Calculated properties

Calculations on Lu substituting for Sc in SrSc2O4 (space group Cmcm) (1 in 12) with r²SCAN yield a substitution energy of 0.16 eV.
With r²SCAN, we obtain for the (010) surface of Nb2AsP (space group Imm2) (15.3 Å film) a surface energy of 2.45 J/m².
Calculations on the Ga2PdY (0 1 0) surface (space group No. 63) (15.0 Å slab) with HSE06 yield a density of states within about 0.2 eV of the Fermi level of 0.353 states/eV per atom.
With HSE06, we obtain for Zr3Ti2NbNi9 (space group Cm) a density of states within about 0.4 eV of the Fermi level of 0.596 states/eV per atom.
Calculations on the (10-10) surface of hcp Ba (space group P63/mmc) (11.3 Å film) with PBEsol yield a work function of 2.46 eV. In experiments on Ba (phase not stated), the work function is 2.52 eV (approximate, surface-state dependent, photoelectric effect).
Calculations on beta-TeI (space group C2/m) with HISS yield a mean electron mass of 0.33 electron masses.
Calculations on a Ni_Ir center in IrSr2Ge (space group No. 160) (x_Ni = 25%) with r2SCAN+rVV10+SOC yield a density of states within about 0.4 eV of the Fermi level of 0.779 states/eV per atom.
With HSE06, we obtain for Na2KP (space group No. 59) a theoretical band gap of 0.86 eV.